Computed values

When the point defect C_i in orthorhombic As1 Ge1 Se1 (space group Pnna) is calculated with HSE06 (remark: a lower state may be missing; this method missed its lab check), the (1+/0) thermodynamic transition level above the valence band edge is 0.96 eV, the (1+/0) thermodynamic transition level below the conduction band edge is 1.35 eV, the (0/2-) thermodynamic transition level above the valence band edge is 1.80 eV and the (0/2-) thermodynamic transition level below the conduction band edge is 0.51 eV.

When the etch reaction 1/2 In2O3(s) + 3 HCOOH(g) → In(HCOO)3(g) + 1.5 H2O(g) of bulk In2O3 (space group Ia-3) is calculated with ωB97M-V//r2SCAN+rVV10 (remark: only r2SCAN+rVV10 has a lab check's verdict), the overall ΔE per removed atom is 0.36 eV.

We ran PBE0-D3(BJ) on r2SCAN+rVV10 geometries on the reaction Si-N + HF → Si-F + H-N of one molecule with one Si-N bond in silicon-rich hydrogenated amorphous silicon nitride (SiN:H) with 13% H (modelled as Si52N56H16) (at one 1.75 Å bond picked as typical, with the attacked Si bonded to 4 N, and the leaving N to 3 Si at angles of 118° and 127° to the bond) (remark: the glass is a bond-switching model; the attacked bond doesn't fully break; a higher saddle may lie on the way) and found that its computed gamma-point energy gap of the simulation cell at the TS geometry is 4.01 eV.

When the reaction O-GaMe2* + H2O → O-GaMe(OH)* + CH4 (co-reactant's ligand exchange; following O-H* + GaMe3 → O-GaMe2* + CH4; the grafted Ga is bonded to two O of the surface) on a-InGaZnO4 with 6.9 OH/nm² (1.16 nm² cell) is calculated with HSE06-D3(BJ)//r2SCAN+rVV10 (remark: not checked against measurements; one patch of a glass that a learned potential made), the adsorption energy prior to reaction, negative for binding is -0.91 eV and the reaction energy from separated reactants to separated products, best site found is -1.12 eV.